- Ta at the Σ13 (431) symmetric tilt grain boundary about [-111] in fcc Cu, 1 solute atom per 0.98 nm²: r²SCAN (remark: not checked against measurements) solute segregation energy at the as-cleaved fracture surface, no redistribution to more stable sites, relative to a substitutional site in bulk Cu (negative means attraction to the surface) 0.33 eV